According to DFT (r2SCAN), Cs5IrO6 in C2/m has an electric field gradient (EFG) Vzz at iridium nuclei of -14.9 ×10²¹ V/m², an EFG asymmetry parameter η at the Ir site of 0.33, an abs(CQ) for Ir of 294 MHz and a frequency of the uppermost Ir NQR line of 150 MHz.